Calculated properties

## ScTaP2Cl2 in R-3m
PBE results
ΔE_f: -0.48 eV per atom